DFT results

r²SCAN gives Y3RhIr2Zn2In [Amm2] an electric field gradient (EFG) Vzz at indium nuclei of -3.53 ×10²¹ V/m², an electric field gradient asymmetry η at the indium nucleus of 0.22, an unsigned quadrupole coupling constant (QCC) of In of 65.8 MHz and a highest zero-field quadrupole resonance frequency of the In nuclei of 10.9 MHz.

r²SCAN gives Ca5Al2Sn5 [C2/m] an ε1 at 633 nm of 4.5 and an absorptive part ε2 of the complex permittivity for 633 nm light of 22.

r²SCAN gives Pd2InSb [P-6m2] a ħω_p of 6.41 eV, a Fermi-surface rms average of vF of 8.26 ×10⁵ m/s, a product of electrical resistivity ρ and carrier mean free path λ of 10.5 ×10⁻¹⁶ Ω m², a smallest principal plasma frequency of 4.64 eV, a highest plasma frequency ωp in any direction of 7.14 eV and a product of bulk resistivity and mean free path (ρ0λ) along the optimal axis of 8.65 ×10⁻¹⁶ Ω m².

r²SCAN gives Tl3Hg2ZnF9 [P-3m1] a per-atom electron population of the occupied Tl(6s) states of 1.9, an occupied Tl 6s band center relative to the valence band maximum of -2.59 eV, a per-atom electron population of the occupied Tl(6p) states of 0.4, an occupied Tl 6p band center relative to the valence band maximum of -3.25 eV, a per-atom electron population of the occupied Hg(5d) states of 9.9 and an occupied Hg 5d band center relative to the valence band maximum of -4.37 eV.

HSE predicts that olivine FePO4 has a computed bandgap of 3.85 eV.

r²SCAN gives Pt2Ag3Au4 [C2/m] a volume-normalized absorption cross section of a small nanosphere in water (400–700 nm) of 21 μm²/μm³ and a volume-normalized absorption cross section of a small nanosphere in water (700–1350 nm) of 4.5 μm²/μm³.

r²SCAN gives LiBa2IO6 [Fm-3m] a nearest-neighbour I–O distance of 1.89 angstrom, a nearest-neighbour Li–O distance of 2.21 angstrom and a nearest-neighbour Ba–O distance of 2.90 angstrom.

r²SCAN shifted to the HSE06 gap gives Li4Y3PuSe8 [R-3m] a n(E ⊥ c) at 589 nm of 2.64 and a RI at 589 nm (along c) of 2.43.

r²SCAN predicts that MgRuSbO6 [P4_2nm] has an average spin moment ms per Ru site including the moments it induces of 3 Bohr magnetons.

r²SCAN predicts that Fe2CoRh [P4/mmm] has a mean atomic volume of 12.5 Å3/atom.

r²SCAN+rVV10 shifted to the HSE06 gap gives DyErAg2Te4 [Cmm2] a na(589 nm) of 3.78, a refractive index at 589 nm for light polarized along b of 3.78 and a RI at 589 nm (along c) of 3.71.

r²SCAN gives RuRhAl2 [Fm-3m] a per-atom electron population of the occupied Ru(4d) states of 7.7, an occupied Ru 4d band center relative to the Fermi level of -2.12 eV, a per-atom electron population of the occupied Rh(4d) states of 8.5, an occupied Rh 4d band center relative to the Fermi level of -2.82 eV, a per-atom electron population of the occupied Al(3p) states of 2.0 and an occupied Al 3p band center relative to the Fermi level of -3.92 eV.

r²SCAN gives Na2MgSiO4 [Pc] an n-type DOS effective mass of 0.46 m0, a 300 K effective density of conduction-band states NC of 7.7e+18 per cm³, a splitting between the lowest and second-lowest conduction bands of 2.85 eV, an effective mass of holes of 7.2 m0, a m*_DOS,h of 7.2 m0 and a valence band effective density of states Nv at 300 K of 4.8e+20 per cm³.

r²SCAN predicts that Pt3Cu7 [C2/m] has a shear modulus of 60.5 GPa, a Young's modulus E of 164 GPa, a Poisson's ratio σ of 0.36, a density of 13.4 g cm⁻³, a K of 195 GPa and a universal anisotropy of 1.7.

r²SCAN predicts that InHfRuO6 [P4_2nm] has an ab-plane effective electron mass of 1.9 m0 and a c-axis electron effective mass of 1.3 m0.

r²SCAN gives CsTl2LaF6 [R3] an electric field gradient (EFG) Vzz at cesium nuclei of 6.64 ×10²¹ V/m², an electric field gradient asymmetry η at the cesium nucleus of 0.00, an unsigned quadrupole coupling constant (QCC) of Cs of 0.550 MHz, a highest zero-field quadrupole resonance frequency of the Cs nuclei of 0.118 MHz, an electric field gradient (EFG) Vzz at lanthanum nuclei of 4.54 ×10²¹ V/m² and an electric field gradient asymmetry η at the lanthanum nucleus of 0.00.